Computed values

a 4-atom In cluster on bare Ge(100), with buckled dimers (p(2×2)), lowest form found, unreacted with the surface; PBEsol (remark: the same calculation in r2SCAN+rVV10 missed its lab check; may include a change of the surface itself); reaction energy for cluster(N) → cluster(N−1) + isolated adatom, all adsorbed: 0.40 eV
Re5 cluster adsorbed on clean GaAs(110), putative global minimum, unreacted with the surface; r2SCAN+rVV10 (remark: this method missed its lab check; may include a change of the surface itself; an atom lies within the surface; rests on an intact structure that is metastable against reacting with the surface); reaction energy for cluster(N) → cluster(N−1) + isolated adatom, all adsorbed: 1.63 eV
4-atom Zn cluster on the clean buckled-dimer Si(100)-p(2×2) surface, putative global minimum, unreacted with the surface; r2SCAN+rVV10 (remark: this method missed its lab check; may include a change of the surface itself); reaction energy for cluster(N) → cluster(N−1) + isolated adatom, all adsorbed: 0.32 eV